Simulation summary

compound & case & method & remark & result \\
\hline
wurtzite AlN & phosphorus at the nitrogen position, charge +1, 1 unpaired electron, no free-carrier scattering, 1e20 defects/cm³, averaged over directions & PBEsol (partly with r2SCAN force constants) + T-matrix and Boltzmann transport & the same calculation in r2SCAN missed its lab check on dopants that give free carriers; the defect's scattering is probably a little low; leaves out scattering by the defect's spin or reorientation; sensitive to a small gap between the defect's levels & lattice thermal conductivity κ$_L$ at 200 K 118 W m⁻¹ K⁻¹; lattice thermal conductivity κ$_L$ at 400 K 77.7 W m⁻¹ K⁻¹; lattice thermal conductivity κ$_L$ at 600 K 59.1 W m⁻¹ K⁻¹ \\
gas-phase dissociative electron attachment e⁻ + SiCl3(OPh) → SiCl3 + OPh⁻ & - & ωB97M-V//ωB97X-D3(BJ) & not checked against measurements & thermodynamic threshold (T = 0 K) 2.04 eV \\
amorphous 1:3:2 indium-gallium-zinc oxide & O atom (bonded to 1 In and 2 Zn; 3.45 Å from the defect) at an O vacancy (charge 0; the missing O was bonded to 1 In and 2 Ga; nearest metals Ga at 1.5 Å, Ga at 1.6 Å, In at 2.7 Å, Zn at 3.3 Å and In at 3.5 Å) & r2SCAN & not checked against measurements; a learned potential made the glass; with the core hole its sign may differ & O 1s binding energy shift in the initial-state approximation, relative to the O mean in the pristine film -0.55 eV; change in the atom's initial-state O 1s binding energy on introducing the defect 0.07 eV \\
diamond cubic Si & oxygen interstitial adjacent to substitutional gold, charge -1, atom: Au with 4 Si at 2.36 to 2.39 Å and 1 O at 2.89 Å, part of the defect & PBEsol ΔSCF on r2SCAN geometries & such values missed their lab check, which had only other elements; the reference defect: the ground state's spin is unsure; one k-point can split like atoms by about 0.3 eV; the frozen core may make Au's shifts too large; less sure, as charge may have moved towards the hole & ΔE$_B$(Au 4f) relative to Au_Si (q = -1) 0.14 eV \\